We ran HSE06 on a random alloy of CuIn0.35Al0.65Te2 (I-42d) and found that its energy gap to the conduction band edge at the zone-boundary point k = (0.5, 0.5, 0) is 1.96 eV and its band gap from the valence band maximum to the conduction band edge near k = (0.06, 0, 1) is 2.06 eV. We ran r2SCAN+rVV10 with HSE06 band edges on Se vacancy in Cd3ZnSe4 (P-43m) (in the growth that favours it most) and found that its E_form at the VBM (q = +2) is -0.33 eV, its E_form at the VBM (q = +1) is 1.05 eV, its E_form at the VBM (q = 0) is 1.33 eV, its E_form at the VBM (q = -1) is 3.66 eV and its E_form at the VBM (q = -2) is 5.72 eV.